DFT results

When N on O's site in amorphous InGaZnO4 (cooled at 270 K/ps) (at an O site originally bonded to Zn at 1.93 Å, In at 2.06 Å, In at 2.13 Å) is calculated with HSE (remark: a learned potential made the glass; not checked against measurements, and a related check on crystals missed; a single hole may be bound too weakly; one site in one model), the transition level below conduction band (0/-1) is -0.10 eV and the transition level above valence band (0/-1) is 2.54 eV.